First-principles data

Q: What does r2SCAN give for SrCa$_{2}$P$_{2}$O$_{8}$ in R$\bar{3}$m, no. 166 ([0001] axis strained uniaxially by +1.2%)?
A: The total energy per atom referenced to zero strain is 0.848 meV/atom and the σ (uniaxial, tension positive) is 2.210 GPa.

Task: estimate the LDA result for AlBN$_{2}$ in Pmm2, no. 25 (at p = 3 GPa) (remark: doubtful).
Answer: m$_{h}$* (harmonic average over directions) 1.079 m0

Q: What does HSE03 give for Cu$_{3}$NaS$_{2}$ in C2/m, no. 12?
A: The theoretical lowest direct bandgap is 1.270 eV.

Task: estimate the LDA result for TiSi$_{3}$C$_{4}$ in P3m1, no. 156 (remark: doubtful: it includes the strain energy of another functional's geometry).
Answer: ΔH$_{f}$ -0.2 eV atom⁻¹

Q: What does PBEsol give for PbRuSr$_{2}$O$_{6}$ in I4/m, no. 87?
A: The total magnetic moment per atom is 0.2 μ_B/atom.

Task: estimate the PBE result for Ge$_{3}$ZrSn$_{2}$O$_{9}$ in P$\bar{3}$m1, no. 164.
Answer: m$_{h}$* (harmonic average over directions) 1.814 m0

Q: What does LDA give for Hf$_{4}$CN$_{3}$ in Cmmm, no. 65?
A: The density of states within about 0.2 eV of the Fermi energy is 0.275 states/eV per atom.

Q: What does PBEsol give for Si3GeO8 in R-3 (+3% biaxial strain in the (0001) plane)?
A: The lattice strain perpendicular to the (0001) planes is -2.515 %.

Task: estimate the PBE result for Bi$_{2}$ReBa in I$\bar{4}$m2, no. 119.
Answer: ΔH$_{f}$ 0.1 eV atom⁻¹

Q: What does HSE06@PBE give for Al2AsP in P3m1 (+1.5% biaxial strain in the (10-10) plane)?
A: The theoretical lowest direct bandgap is 2.511 eV.

Q: What does rigid-ion Morse (force field) give for Zr$_{2}$SrBaO$_{6}$ in I$\bar{4}$2m, no. 121?
A: The G$_{H}$ is 97.78 GPa, the E$_{VRH}$ is 243.2 GPa, the elastic stiffness coefficient c$_{11}$ is 252.6 GPa, the elastic stiffness coefficient c$_{12}$ is 99.48 GPa, the elastic stiffness coefficient c$_{13}$ is 87.89 GPa and the elastic stiffness coefficient c$_{33}$ is 387.3 GPa.

Q: What does SevenNet-l3i5 (machine-learned potential) give for Ti$_{2}$ZrSr$_{3}$O$_{9}$ in P4/mmm, no. 123?
A: The cell volume per atom is 13 Å3/atom.

Task: estimate the LDA result for Ni2In-type BaH$_{2}$ (remark: doubtful: it includes the strain energy of another functional's geometry).
Answer: relative total energy (Pnma phase taken as zero) -0.82 meV/atom

Task: estimate the HSE06@PBE result for tetragonal BaO2 in I4/mmm.
Answer: theoretical bandgap energy 4.0 eV

Task: estimate the LDA result for a 2D sheet of GeSb$_{2}$S$_{4}$ (cell parameters taken from GeSb$_{2}$Se$_{4}$) (remark: doubtful).
Answer: density of states within about 0.2 eV of the Fermi energy 0.144 states/eV per atom

Task: estimate the LDA result for TiHfS$_{4}$ in P$\bar{3}$m1, no. 164 (under biaxial strain of +2% in the (0001) plane).
Answer: theoretical bandgap energy 0.0 eV

Task: estimate the PBE result for ZnSiBi$_{2}$ in P3m1, no. 156.
Answer: ΔH$_{f}$ 0.3 eV atom⁻¹

Task: estimate the PET-OMat-S (machine-learned potential) result for Co$_{7}$Rh in C2/m, no. 12 ([001] axis strained uniaxially by +2%).
Answer: cell volume per atom 11 Å3/atom

Q: What does PBE give for Pb$_{4}$C$_{3}$Ge in Cm, no. 8?
A: The mass per unit volume is 9.195 g/cc, the average nearest-neighbour interatomic distance is 2.108 angstrom, the cell length a is 12.42 angstrom, the cell parameter along the b axis is 2.945 angstrom, the unit-cell edge length c is 9.476 angstrom and the lattice parameter β (conventional cell) is 102.4 degrees.

Q: What does PBE+D3(BJ) give for hexagonal GeO$_{2}$?
A: The theoretical lowest direct bandgap is 3.330 eV.
Experiment gives GeO2 (P3121) a band gap of 6.6 eV (hexagonal, quartz type).

Q: What does PBE give for 2H-GaCuO$_{2}$ in P6$_{3}$/mmc, no. 194?
A: The lowest q = 0 optical phonon frequency ν$_{opt}$ (minus sign if imaginary) is 52.63 1/cm, the mean clamped-ion dielectric constant is 5.899 and the polarization-averaged long-wavelength refractive index is 2.429.

Q: What does PET-OMAD-S (machine-learned potential) give for ScGa2Al3N6 in P3m1?
A: The G$_{H}$ is 82.12 GPa, the E$_{VRH}$ is 213.9 GPa, the elastic stiffness coefficient c$_{11}$ is 318.1 GPa, the elastic stiffness coefficient c$_{12}$ is 125.3 GPa, the elastic stiffness coefficient c$_{13}$ is 103.6 GPa and the elastic stiffness coefficient c$_{33}$ is 321.7 GPa.

Task: estimate the PBE result for Co$_{2}$FeTe$_{4}$ in C2/m, no. 12 (at p = 5 GPa).
Answer: cell length a 12.19 angstrom, cell parameter along the b axis 3.817 angstrom, unit-cell edge length c 6.541 angstrom, mass per unit volume 8.662 g/cc, average nearest-neighbour interatomic distance 2.521 angstrom and minimum distance from Te to its nearest neighbors 2.502 angstrom

Task: estimate the PBEsol result for L12 TiPd3 in Pm-3m.
Answer: bulk modulus K 209 GPa

Q: What does PBEsol give for Ni$_{2}$Pd in Immm, no. 71 (alternating spin-up and spin-down (110) planes) (remark: doubtful: it includes the strain energy of another functional's geometry)?
A: The total energy minus that of the run with ferromagnetic starting moments is 66.73 meV per Ni atom.

Q: What does HSE06@PBE give for HfAl$_{2}$SrO$_{6}$ in R32, no. 155 (at p = 4.5 GPa)?
A: The theoretical bandgap energy is 5.7 eV.

Q: What does r2SCAN give for CdNaSb in Pnma, no. 62 (under biaxial strain of +1.2% in the (100) plane)?
A: The total energy per atom referenced to zero strain is 2.045 meV/atom and the direction-averaged in-plane stress σ$_{ip}$ (positive for tension) is 0.996 GPa.

Q: What does PBEsol give for Ge2SiN4 in Cc (-0.75% biaxial strain in the (001) plane)?
A: The cell volume per atom is 11 Å3/atom.

Q: What does SevenNet-l3i5 (machine-learned potential) give for Sn$_{2}$PdAu$_{5}$ in Pmm2, no. 25 (remark: doubtful: it relaxed to a cell whose proportions differ from the given one's by over 8%; without LO-TO splitting)?
A: The maximum zone-center phonon frequency (no LO-TO splitting) is 127 1/cm.

Task: estimate the rev-vdW-DF2 result for AlScN$_{2}$ in P3m1, no. 156.
Answer: cell volume per atom 12 Å3/atom

Q: What does PET-OMat-S (machine-learned potential) give for AlCoMoTi in Pmmm, no. 47 (remark: without LO-TO splitting)?
A: The maximum zone-center phonon frequency (no LO-TO splitting) is 383 1/cm.

Task: estimate the PET-OMat-S (machine-learned potential) result for ZrSi$_{5}$C$_{5}$Sn in P3, no. 143.
Answer: ΔH$_{f}$ 0.3 eV atom⁻¹